Computed values

Crystal & System & Theory & Remark & Result \\
\hline
heavily As-doped γ-InSe (R3m), [As] = 3.4×10²⁰ cm⁻³ (2% of Se sites) & bulk vdW solid, neutral dopant array, 3-fold In-coordinated site in the lower half of the layer (z), undoped-host lattice parameters from r2SCAN+rVV10, site point group 3m, SOC off & TASK on r²SCAN+rVV10 geometries & not checked against measurements; another form is close in energy, and other methods may prefer it & spectral weight retained by the unfolded band at EF 68 %; relative As weight in the band's Fermi-surface states 12 %; band weight on replaced host atom (undoped, at FS) 1.5 % \\
GaAs (F-43m) with Sn on 3.12% of the As sites (6.9×10²⁰ cm⁻³) & periodic array of neutral dopants, at the undoped r2SCAN lattice, no spin-orbit coupling & LAK on r²SCAN geometries & not checked against measurements & spectral weight retained by the unfolded band at EF 62 %; relative Sn weight in the band's Fermi-surface states 16 %; band weight on replaced host atom (undoped, at FS) 2.2 % \\
Ta_Sn-doped Zn2SnO4 (P4122) at 25% site fraction, 3.1×10²¹ Ta/cm³ & periodically doped with neutral impurities, r2SCAN cell parameters from before doping, excluding SOC & HSE06 on r²SCAN geometries & not checked against measurements & spectral weight retained by the unfolded band at EF 67 %; relative Ta weight in the band's Fermi-surface states 16 %; band weight on replaced host atom (undoped, at FS) 6.1 % \\
GaSb (space group F-43m) doped with 5.5×10²⁰ cm⁻³ Se occupying 3.12% of the Sb sublattice & without spin-orbit coupling, r2SCAN+rVV10 cell size and shape kept as before doping, periodically spaced neutral dopants & DFT (r2SCAN) & not checked against measurements & spectral weight retained by the unfolded band at EF 58 %; relative Se weight in the band's Fermi-surface states 5.8 %; band weight on replaced host atom (undoped, at FS) 1.6 % \\